Calculated properties

Q: What does RPBE//rev-vdW-DF2 give for the reaction H2* → 2 H* on Si-terminated TaSi2(10-12) precovered with 9.2 Cl per nm² (A = 1.53 nm²) (remark: the layer has a lower arrangement that the search missed; the surface itself rearranges; counts from the reactant's rearranged layer; the top may be too high, as its layer is in a higher form than the reactant's; may include a further rebuilding of the surface; the layer is metastable; getting through the layer probably has a higher barrier; the clean surface's value is doubtful; it binds differently on the clean surface)?
A: The energy of the transition state less that on the clean surface, both relative to the gas is -0.02 eV.

Q: What does optB88-vdW//rev-vdW-DF2 give for the reaction IrCp(CO)2* + O* → IrCp(CO)* + CO2* on Ir(111) precovered with 5.0 O per nm² (A = 1.61 nm²) (remark: the same calculation in rev-vdW-DF2 missed its lab check on clean surfaces' barriers; the clean surface's cell may differ in width; the clean surface's value is doubtful; it binds differently on the clean surface)?
A: The energy of the transition state less that on the clean surface, both relative to the gas is 1.86 eV.

Task: estimate the RPBE//rev-vdW-DF2 result for the reaction SiH3Cl* → SiH3* + Cl* on Ni-terminated δ-Ni2Si(100) (axes b < a < c) precovered with 13.4 Si per nm² (1.05 nm² cell) (remark: it binds differently on the clean surface).
Answer: energy of the transition state less that on the clean surface, both relative to the gas 1.30 eV

Q: What does RPBE//rev-vdW-DF2 give for the reaction Co(tmeda)Cl2* → Co(CH3N(CH3)CH2CHN(CH3)CH3)Cl2* + H* on Si-terminated CoSi2(111) precovered with 8.1 H per nm² (1.49 nm² cell, tmeda: tetramethylethylenediamine) (remark: the layer has a lower arrangement that the search missed; the barrier may be too low, as DFT didn't follow the whole path; the clean surface was searched harder than the layer; the clean surface's value is doubtful)?
A: The energy of the transition state less that on the clean surface, both relative to the gas is 0.56 eV.